First-principles data

According to WC, the (100) surface of LaCuIn3 [I4mm] (6.8 Å film) (remark: doubtful: it includes the strain energy of another functional's geometry) has a surface energy of 1.0 J/m².
According to HSE06 hybrid DFT, Mg$_{6}$Pd$_{2}$Cu(11-20) surface [P-3m1] (6.9 Å slab) (remark: doubtful: it includes the strain energy of another functional's geometry) has a surface energy of 0.9 J/m².
At the AM05 level, ordered Cd$_{0.6}$Hg$_{0.4}$Se(11-20) surface [R3m] (6.5 Å slab) (remark: doubtful: it includes the strain energy of another functional's geometry) shows a surface energy of 0.3 J/m².
At the SevenNet-l3i5 (machine-learned potential) level, AgCu$_{9}$(101) surface [P4/m] (12.2 Å slab) shows a surface energy of 1.5 J/m².
At the DFT (PBEsol) level, ordered In$_{0.5}$Al$_{0.5}$P$_{0.75}$As$_{0.25}$(11-20) surface [P3m1] (10.1 Å slab) shows a surface energy of 0.7 J/m².
According to DFT (PBEsol), the (100) surface of LiCl2 [P-1] (10.5 Å film) has a surface energy of 0.1 J/m².
According to DFT (PBEsol), Ti$_{2}$TaZn$_{6}$(10-10) surface [P6/mmm] (12.6 Å slab) has a surface energy of 1.8 J/m².
According to r2SCAN meta-GGA, MgLaPd$_{2}$Ge$_{2}$(10-10) surface [P-3m1] (15.0 Å slab) has a surface energy of 1.4 J/m².
According to r2SCAN+SOC, the (100) surface of CaPd2In7 [I4/mmm] (9.2 Å film) (remark: doubtful: it includes the strain energy of another functional's geometry) has a surface energy of 0.8 J/m².
At the r2SCAN+rVV10 level, L12 Fe$_{3}$Ga(311) surface (6.5 Å slab) (remark: doubtful: it includes the strain energy of another functional's geometry) shows a surface energy of 2.6 J/m².
At the r2SCAN meta-GGA level, Y$_{4}$PtIn$_{3}$(110) surface [P4/mmm] (12.5 Å slab) shows a surface energy of 0.9 J/m².
According to SevenNet-l3i5 (machine-learned potential), MoFe$_{2}$Pt$_{3}$(110) surface [P4/mmm] (7.6 Å slab) has a surface energy of 2.2 J/m².
At the PET-OMat-S (machine-learned potential) level, Zr$_{2}$TaFe(110) surface [P4mm] (4.4 Å slab) shows a surface energy of 1.5 J/m².
According to HSE06 hybrid DFT, TaNbMoCr(110) surface [F-43m] (4.4 Å slab) (remark: doubtful: it includes the strain energy of another functional's geometry) has a surface energy of 2.9 J/m².
At the DFT-LDA level, ScZr$_{4}$In$_{5}$(101) surface [P4/mmm] (9.3 Å slab) (remark: doubtful: it includes the strain energy of another functional's geometry) shows a surface energy of 1.7 J/m².
According to rev-vdW-DF2, the (11-20) surface of Hf4C2AsTe [P-6m2] (6.9 Å film) (remark: doubtful: it includes the strain energy of another functional's geometry) has a surface energy of 2.1 J/m².
At the DFT (PBEsol) level, MgZn$_{2}$S$_{3}$(100) surface [I-4m2] (7.7 Å slab) shows a surface energy of 0.5 J/m².
According to rMS-RPBEl, FeRh$_{2}$In(110) surface [Fm-3m] (8.7 Å slab) (remark: doubtful: it includes the strain energy of another functional's geometry) has a surface energy of 1.6 J/m².
According to PET-OMAD-S (machine-learned potential), Au$_{2}$InSn(100) surface [Pmmn] (8.5 Å slab) has a surface energy of 0.8 J/m².
According to PET-OMAD-S (machine-learned potential), Zr$_{6}$In$_{2}$N(111) surface [Fm-3m] (10.3 Å slab) has a surface energy of 1.6 J/m².
At the TM level, RbO$_{8}$(100) surface [C2/m] (14.0 Å slab) (remark: doubtful: it includes the strain energy of another functional's geometry) shows a surface energy of 0.1 J/m².
According to DFT-LDA, MoGeSi(100) surface [P4/nmm] (6.8 Å slab) (remark: doubtful: it includes the strain energy of another functional's geometry) has a surface energy of 2.4 J/m².
At the DFT-LDA level, the (001) surface of KLiCu2Br4 [I222] (8.3 Å film) (remark: doubtful: it includes the strain energy of another functional's geometry) shows a surface energy of 0.3 J/m².
At the HSE06 hybrid DFT level, the (11-20) surface of MgPt2Zn2Ga2 [R-3m] (6.5 Å film) (remark: doubtful: it includes the strain energy of another functional's geometry) shows a surface energy of 1.1 J/m².
According to r2SCAN meta-GGA, the (110) surface of NbRuCu [I4mm] (9.1 Å film) has a surface energy of 2.2 J/m².
According to r2SCAN meta-GGA, CuMnBiSe$_{3}$(010) surface [P2$_{1}$/m] (5.9 Å slab) (remark: not the ground state) has a surface energy of 0.5 J/m².
At the SevenNet-l3i5 (machine-learned potential) level, the (001) surface of Ca4Mg [P-421c] (15.4 Å film) shows a surface energy of 0.4 J/m².
According to DFT (PBEsol), InTeS$_{2}$(10-10) surface [R-3m] (6.5 Å slab) (remark: doubtful: the reference from which the result counts may be unsound) has a surface energy of 0.4 J/m².
At the DFT (PBEsol) level, MgAgAs-type ErPtSb(110) surface (4.6 Å slab) shows a surface energy of 1.1 J/m².
According to MACE-MPA-0 (machine-learned potential), HfTiTaPd(110) surface [P4mm] (6.8 Å slab) has a surface energy of 1.8 J/m².
According to DFT-LDA, the (010) surface of ScPb2BiO6 [P21/c] (8.8 Å film) (remark: doubtful: it includes the strain energy of another functional's geometry) has a surface energy of 1.1 J/m².
According to PET-OMat-S (machine-learned potential), Rh$_{3}$In$_{4}$(10-11) surface [R-3m] (11.5 Å slab) has a surface energy of 1.1 J/m².